Computed values

* MeNH2 adsorbed on hydroxylated α-Al2O3(0001), with 15.3 bridging OH per nm², coverage 0.73 per nm², intact: r2SCAN+rVV10 substrate deformation energy E_def,sub 0.05 eV, deformation energy of the adsorbate 0.01 eV, interaction term of the adsorption energy, with adsorbate and surface in their deformed geometries -0.63 eV, nonlocal vdW term of the adsorption energy -0.16 eV
* C2H6 on the siloxane-terminated α-quartz SiO2(0001) surface, coverage 0.70 per nm², intact: r2SCAN+rVV10 substrate deformation energy E_def,sub 0.00 eV, deformation energy of the adsorbate 0.00 eV, interaction term of the adsorption energy, with adsorbate and surface in their deformed geometries -0.18 eV, nonlocal vdW term of the adsorption energy -0.13 eV
* SiCl4 adsorbed on Si(110), with one H on each top Si atom, coverage 0.80 per nm², intact: r2SCAN+rVV10 substrate deformation energy E_def,sub 0.00 eV, deformation energy of the adsorbate 0.00 eV, interaction term of the adsorption energy, with adsorbate and surface in their deformed geometries -0.30 eV, nonlocal vdW term of the adsorption energy -0.22 eV, ZPE change on adsorption 0.01 eV, highest harmonic ν̃ of the adsorbate 616 cm^-1
* SiH2(NEt2)2 adsorbed on β-Si3N4(0001) with 6.0 F and 6.0 NH per nm², coverage 0.67 per nm², intact: r2SCAN+rVV10 substrate deformation energy E_def,sub 0.01 eV, deformation energy of the adsorbate 0.04 eV, interaction term of the adsorption energy, with adsorbate and surface in their deformed geometries -0.79 eV, nonlocal vdW term of the adsorption energy -0.54 eV